1. the reaction Al(acac)(CH3)* → Al(acac)* + CH3* on Al-terminated θ-CuAl2(001), acac: acetylacetonate: rev-vdW-DF2 Al-C distance in the transition state (breaking bond) 2.59 Å, magnitude of the transition state's imaginary frequency (rigid slab) 82 cm-1, net Bader charge on the adsorbate in the transition state -0.61 e, zero-point correction to the forward barrier -0.03 eV
2. AlH2(CH3)* → AlH2* + CH3* on Al-terminated γ-TiAl(110): rev-vdW-DF2 Al-C distance in the transition state (breaking bond) 2.71 Å, magnitude of the transition state's imaginary frequency (rigid slab) 103 cm-1, net Bader charge on the adsorbate in the transition state -1.56 e, zero-point correction to the forward barrier -0.04 eV
3. the reaction AlH2(Cp)* → AlH2* + (Cp)* on Al-terminated Al3Ti(110): rev-vdW-DF2 (remark: the saddle is mainly another motion than the bond's breaking) Al-C distance in the transition state (breaking bond) 2.19 Å, magnitude of the transition state's imaginary frequency (rigid slab) 48 cm-1, net Bader charge on the adsorbate in the transition state -0.95 e, zero-point correction to the forward barrier -0.04 eV
4. the reaction Al(CH3)BrCl* → AlBrCl* + CH3* on Al-terminated Al3Ta(110): rev-vdW-DF2 (remark: the saddle has no imaginary mode on a rigid slab) Al-C distance in the transition state (breaking bond) 3.57 Å, net Bader charge on the adsorbate in the transition state -1.29 e, zero-point correction to the forward barrier -0.03 eV
5. Al–CH3CH(CH2)CH3 bond cleavage, Al(CH3CH(CH2)CH3)* → Al* + CH3CH(CH2)CH3*, on Al/Ni-terminated NiAl (110): rev-vdW-DF2 (remark: the saddle has no imaginary mode on a rigid slab) Al-C distance in the transition state (breaking bond) 3.27 Å, net Bader charge on the adsorbate in the transition state 0.11 e, zero-point correction to the forward barrier -0.07 eV
6. Al(acac)I2* → AlI2* + acac* on the Al/Sc-terminated Al3Sc(111) surface, acac: acetylacetonate: rev-vdW-DF2 Al-C distance in the transition state (breaking bond) 2.96 Å, magnitude of the transition state's imaginary frequency (rigid slab) 134 cm-1, net Bader charge on the adsorbate in the transition state -2.33 e, zero-point correction to the forward barrier -0.03 eV
7. reaction of adsorbed Al(CH3) with adsorbed H to form adsorbed Al and adsorbed CH4 on Ru(0001): rev-vdW-DF2 Al-C distance in the transition state (breaking bond) 2.16 Å, C-H distance in the transition state (forming bond) 1.47 Å, magnitude of the transition state's imaginary frequency (rigid slab) 1331 cm-1, net Bader charge on the adsorbate in the transition state 1.11 e, zero-point correction to the forward barrier -0.03 eV
8. reaction Al(EtCp)(CH3)* → Al(EtCp)* + CH3* on Al-terminated RuAl(100): rev-vdW-DF2 Al-C distance in the transition state (breaking bond) 3.69 Å, magnitude of the transition state's imaginary frequency (rigid slab) 228 cm-1, net Bader charge on the adsorbate in the transition state -1.34 e, zero-point correction to the forward barrier -0.07 eV
9. dissociation of Al(Me-amd)(CH3)* into Al(Me-amd)* and CH3* on Al/Ir-terminated IrAl(110), Me-amd: N,N'-dimethylacetamidinate: rev-vdW-DF2 Al-C distance in the transition state (breaking bond) 3.11 Å, magnitude of the transition state's imaginary frequency (rigid slab) 33 cm-1, net Bader charge on the adsorbate in the transition state 1.00 e, zero-point correction to the forward barrier 0.00 eV